Computed values

formula & space group & system & theory & remark & density of states within about 0.4 eV of the Fermi energy [states/eV per atom] & spin polarization near the Fermi level [%] & total spin magnetic moment of the cell [μB] & max. atomic spin moment m_s [μB] \\
\hline
Co2AuSn & Pmmm & Fe substituting for Co (site 1 of 2), under +1% of biaxial strain in the (100) plane ({110} on the underlying tetragonal axes), 1 in 16 & DFT (r2SCAN) & doubtful: the cells may differ in a second way, such as a distortion that only some of them made, so their differences needn't come from the stated change & 0.596 & -45.31 & 26.66 & 3.075 \\